Computed values

r²SCAN gives monoclinic TiSi5O12 in No. 3 a formation enthalpy of -3.04 eV/atom.
r2SCAN+rVV10 predicts that rhombohedral GaY5Te4 in No. 166 has a formation enthalpy of -1.39 eV/atom.
r²SCAN gives Cs2NiPd29S4 in P1 a formation enthalpy of -0.16 eV/atom.
r2SCAN+rVV10 predicts that hexagonal LuCsTe2 in No. 194 has a net magnetization of 0.00 Bohr magnetons per atom.
r²SCAN predicts that MnCo10Al9 in P21/m has a formation enthalpy of -0.49 eV/atom.
r²SCAN gives the (110) cubic Pb26BaSe27 surface in No. 225 a surface formation energy of 0.31 J m-2.
r²SCAN gives orthorhombic Ru3Th in No. 63 a shear modulus G of 57 GPa and a Young modulus of 153 GPa.
r²SCAN predicts that the (100) orthorhombic MoCaO3 surface in No. 62 has a work function of 3.34 eV.